{"formula": "hydroxylated α-cristobalite SiO₂(101) (single silanols, 4.9 OH/nm²)", "case": "band of the Si-O stretch of OH bonded to Hf and Si (one mode per cell) at the reacting site after the step O-HfI3* + NH3 → O-HfI2(NH2)* + HI (earlier: HfI4 binds at O-H and loses I as HI), 1.6 nm² per periodic cell", "xc": "rev-vdW-DF2", "remark": "not checked against measurements; the product may have lower forms", "IR band intensity per simulation cell (electric field along the surface normal) [km/mol]": 64}
{"formula": "GaN(10-10) slab with 3.0 HBr per nm² adsorbed on its originally bare surface", "case": "0.99 nm² slab cell", "xc": "HSE06//r2SCAN+rVV10", "highest occupied state of the slab's upper half relative to the vacuum level [eV]": -7.38, "lowest unoccupied eigenvalue of the upper half of the slab, aligned to the vacuum level [eV]": -3.64}
{"formula": "ferroelectric SBT", "case": "Agᵢ defect", "xc": "hybrid DFT (HSE06)", "nearest-neighbour Ag–O distance, charge state +3 [Å]": 1.98, "nearest-neighbour Ag–O distance, charge state +1 [Å]": 2.20}
{"formula": "reaction CN* → C* + N* on Al/Cu-terminated η2-CuAl(001) (axes b < c < a)", "xc": "RPBE//rev-vdW-DF2", "remark": "not checked against measurements", "reaction energy E_rxn, non-interacting separate adsorbates [eV]": 1.09}